| Formula | Symmetry | System | Functional | Remark | Result |
|---|---|---|---|---|---|
| gas-phase dissociative ionization e⁻ + AsH2(NEtMe) → AsH(NEtMe)⁺ + H + 2 e⁻ | - | - | B2GP-PLYP-D3(BJ)//ωB97X-D3(BJ) | not checked against measurements | E$_{th}$ (thermochemical, 0 K) 9.31 eV |
| hydroxylated m-HfO$_2$($\bar{1}$11) with terminal and bridging OH coverages of 2.3 and 2.3 nm⁻² | - | surface Hf atom (bonded to 6 O, and to C of the adsorbate; 1.5 Å below the adsorbate-free surface's top heavy atom; one of 2 alike) beside intact adsorbed MgCp2, surface coverage 0.76 nm⁻² | HSE06 ΔSCF on r2SCAN+rVV10 geometries | its lab check passed, but had no case like this; partly dissociated, with a bond stretched by over 18%; its calibration, in a metal, may not carry over; less sure for a transition metal in a compound | binding energy E$_b$ of the hafnium 4f7/2 level with respect to the vacuum level of the surface without adsorbates (calibrated to one measured line) 21.32 eV |
| N on O's site in amorphous In-Ga oxide (In:Ga = 1:1) | - | at an O site originally bonded to Ga at 1.82 Å, Ga at 2.01 Å, In at 2.16 Å, In at 2.20 Å, Fermi level at the conduction band minimum, against ½N2 and ½O2 | DD-PBE0 | a learned potential made the glass; not checked against measurements, and a related check on crystals missed; a single hole may be bound too weakly; one site in one model | E$_{form}$, charge state 0 4.80 eV |
| the gas-phase dissociative ionization e⁻ + VO(OiPr)2 → VO(OiPr) + OiPr⁺ (rearranged) + 2 e⁻ | - | - | r2SCAN-D4//ωB97X-D3(BJ) | not checked against measurements | E$_{th}$ (thermochemical, 0 K) 10.40 eV |
| Si(nPr)Cl3 adsorbed on bare Cu2O(111) | - | molecular adsorption, coverage 0.81 nm⁻² | r2SCAN+rVV10 | at best metastable, as a reacted form is lower in r2SCAN+rVV10 | surface distortion energy 0.22 eV; ΔE$_{def}$ of the adsorbate 0.08 eV; ΔE$_{int}$ of the deformed adsorbate and slab -1.39 eV; nonlocal dispersion contribution to the adsorption energy -0.52 eV |
| amorphous-phase InGaZnO$_4$ | - | In atom (bonded to 6 O; 3.26 Å from the defect) at interstitial H (charge -1; as a hydroxyl; nearest metals Ga at 2.3 Å, In at 2.8 Å, In at 2.9 Å, In at 3.2 Å and In at 3.3 Å) | LAK on r2SCAN geometries | such values missed their lab check, which had only other elements; a learned potential made the glass; it may ionize in a larger cell; metals trap two of the electrons, and in HSE06 such forms are almost never as stable as charge +1 | C_Q(¹¹⁵In) -141 MHz |
| the reaction Ti(N(CH3)2)2Cl2* → Ti(CH3NCH2)(N(CH3)2)Cl2* + H* on Si-terminated C54-TiSi2(111) | - | - | optB88-vdW//rev-vdW-DF2 | the same calculation in rev-vdW-DF2 missed its lab check; the barrier may be too low, as DFT didn't follow the whole path | E$_a$ from the adsorbed reactant 1.37 eV; saddle-point energy with respect to the gaseous reactant -0.46 eV |
| gas-phase electron-impact dissociative ionization ZnH + e⁻ → Zn⁺ + H + 2e⁻ | - | - | ωB97M-V//ωB97X-D3(BJ) | not checked against measurements | E$_{th}$ (thermochemical, 0 K) 10.33 eV |
| Al(CH3)3 on Si(110) with every top-layer Si atom capped by one H | - | molecular adsorption, coverage 0.80 nm⁻² | CCSD(T)-corrected RPA+rSE//r2SCAN+rVV10 | not checked against measurements; counts from the monomer, though the vapour can be largely dimers | binding energy to the surface (negative if bound) -0.41 eV |
| orthorhombic V$_3$PN | Cmcm | (111) surface orientation, [1$\bar{1}$0] transport direction, no grain boundaries, purely diffuse surface scattering | r2SCAN + a Boltzmann size-effect model | not checked against measurements; its bulk resistivity comes from a calculation that missed its lab check; the mean free path is too short for Boltzmann transport to be reliable | film resistivity ρ at t = 5 nm, T = 295 K 110 μΩ cm; film resistivity ρ at t = 10 nm, T = 295 K 99.8 μΩ cm; film resistivity ρ at t = 20 nm, T = 295 K 94.9 μΩ cm |
| gaseous trifluoromethane (CHF3) | - | C atom (bonded to H and 3 F), molecule in vacuo | RPBE ΔSCF on r2SCAN+rVV10 geometries | - | C 1s ionization potential (IP, relative to vacuum, aligned to one experimental line) 298.72 eV; C 1s binding energy shift relative to C bonded to 4 H in gas-phase CH$_4$ 7.88 eV |
| the reaction RhCl(PF3)* → RhCl* + PF3* on Rh(211) | - | - | r2SCAN+rVV10//rev-vdW-DF2 | the same calculation in rev-vdW-DF2 missed its lab check; the slab's lower magnetic state isn't used | E$_a$ from the adsorbed reactant 0.17 eV |
| cubic nickel monoaluminide (NiAl) | Pm$\bar{3}$m | step running along the [1$\bar{1}$0] direction on the (110) facet, stepped (2 2 $\bar{1}$) surface, 5.7 Å terraces separated by unreconstructed monolayer-high steps, edge termination favored by PBEsol at the middle of the chemical potential range, least coordinated site Al with 7 neighbors, 0.5 Al atoms per period above the bulk-plus-terrace count, evaluated for the Al atom having 7 neighbors in a 2.98 Å radius | DFT-PBEsol | - | outward relaxation perpendicular to the vicinal surface relative to the bulk-terminated position -0.11 Å; average bond length change relative to bulk -1.4 % |
| amorphous SiO2 with 4.1 Si-CH3 per nm² | - | C atom (in C2H6Ga; bonded to 3 H and Ga; one of 2 alike) of reacted GaMe3 (split into C2H6Ga (on O) and CH3 (on Si)), coverage 0.69 per nm² | PBEsol ΔSCF on r2SCAN+rVV10 geometries | not checked against measurements; one small patch, and a learned potential made the glass; other products may be lower | C 1s core-level shift relative to C bonded to 3 H and Ga in gas-phase GaMe3 -0.24 eV |
| P2O5-SiO2 glass with an atomic ratio Si:P of 8:1 (model composition Si$_{32}$P$_4$O$_{74}$) | - | reaction P-O + H2O → P-OH + H-O of one molecule with one P-O bond, on average for 3 bonds taken as representative | r2SCAN+rVV10 | this method missed its lab check on reaction energies; the glass is a bond-switching model | energy change on reaction, starting from the free gas and the gas-free glass (negative when favoured) 0.09 eV |
| dissociative electron attachment to gas-phase HfCl$_2$(NH$_2$) producing HfCl$_2$⁻ and NH$_2$ | - | - | PBE0-D3(BJ)//ωB97X-D3(BJ) | not checked against measurements | E$_{th}$ (thermochemical, 0 K) 3.29 eV |
| CH$_3$NH adsorbed on the Mo (321) facet | - | - | rev-vdW-DF2 | - | q$_{Bader}$(ads) -0.50 e; work function change upon adsorption at one adsorbate per 1.11 nm² -0.38 eV; ω$_{max}$ of the adsorbate (harmonic) 3339 cm⁻¹ |
| the reaction Ru(EtCp)2* + H* → Ru(EtCp)* + EtCpH* on Al-terminated RuAl(100) | - | EtCpH: 1-ethylcyclopentadiene | rev-vdW-DF2 | this method missed its lab check; only an estimate, as no saddle converged | activation energy relative to the separately adsorbed reactants 2.28 eV |
| gas-phase reaction Al(OAc)3 → Al(OAc)2 + OAc | - | - | a collision-limit estimate on r2SCAN-D4//PBE0-D3(BJ) | not checked against measurements | log10 k$_∞$ (s⁻¹), upper bound, 200 °C -39.6; log10 k$_∞$ (s⁻¹), upper bound, 300 °C -29.1; log10 k$_∞$ (s⁻¹), upper bound, 400 °C -21.8 |
| FSG (SiOF) with 7 at.% F (modeled as Si$_{36}$F$_8$O$_{68}$) | - | reaction Si-O + HF → Si-F + H-O of one molecule with one Si-O bond, at one 1.63 Å bond picked for a low product, with the attacked Si bonded to 4 O, and the leaving O to 2 Si at an angle of 123° to the bond, with the molecule beside it, before it reacts | r2SCAN+rVV10 | the glass is a bond-switching model | net Bader charge of the silicon atom under attack 3.26 e; net atomic charge of the leaving O from Bader analysis -1.63 e; Bader effective charge of the F atom originating from the molecule -0.80 e; QTAIM charge of the transferred H atom 0.76 e |
| Ti(CH3CH(CH3)OH)(CH3CH(CH3)O)3(NH) adsorbed on N/Ti-terminated TiN(100) | - | - | rev-vdW-DF2 | this method missed its lab check | E$_{form}$ (ref. Ti(s), CH$_4$(g), H$_2$O(g), NH$_3$(g), H$_2$(g)) 0.95 eV |
| the reaction SiF2I2* → SiF2I* + I* on Ru/Si-terminated CsCl-type RuSi(110) | - | - | rev-vdW-DF2 | it probably has a faster way to split | d(Si–I) at the transition state for the bond being cleaved 2.98 Å; magnitude of the imaginary vibrational wavenumber at the saddle point, slab kept rigid 51 cm⁻¹; q$_{ads}$(TS), net Bader charge -0.31 e; ZPE difference between transition state and initial state -0.04 eV |
| a-HfO$_2$ between two TiN(001) contacts | - | O atom (bonded to 3 Hf at 2.01 to 2.27 Å; 1.7 Å from the defect's centre; 3.5 Å into the amorphous HfO2 from the electrode's outer plane) at an O vacancy (2.0 Å into the amorphous HfO2 from the electrode's outer plane) in a stack | LAK ΔSCF on r2SCAN geometries | atoms' shifts narrowly missed their lab check; one small model of the interface; the stack has a lower, rebuilt form; the shift's zero is unsure by a few tenths of an eV | O 1s binding energy shift with respect to the average in defect-free amorphous HfO$_2$ at 3–5.5 Å from the metal -0.04 eV |
| vitreous TiO$_2$ | - | one H2 molecule, most favorable site in one cell, center to nearest glass atom 2.57 Å before insertion, shortest contact after insertion 2.33 Å for H–O | r2SCAN+rVV10 | not checked against measurements; a learned potential made the glass | solution energy E$_{sol}$ (gas-phase reference, negative = bound) -0.01 eV; zero-point energy correction to the solution energy 0.10 eV |